First-principles data

Formula	Case	Functional	Remark	Ground-state QTAIM charge of C [e]	QTAIM charge of C in the presence of the core hole, including the hole's charge [e]	Bader electrons gained by the adsorbate upon core-hole creation (overestimates the charge transfer)	Range of initial-state C 1s core-level shifts among like atoms (max − min) [eV]
α-cristobalite SiO2 (101) with silanol number α_OH = 4.9 nm⁻² (single silanols)	C atom (in C8H23HfN4; bonded to 3 H and N; C-N 1.45 Å; one of 2 alike) of the adsorbed product of the step O-Hf(NEtMe)3* + Me2NNH2 → O-Hf(NEtMe)2(NHNMe2)* + HNEtMe (earlier: Hf(NEtMe)4 binds at O-H and loses NEtMe as HNEtMe), adsorbed at an areal density of 0.61/nm²	r²SCAN on r²SCAN+rVV10 geometries	the product may have lower forms	0.46	-0.74	0.09	0.11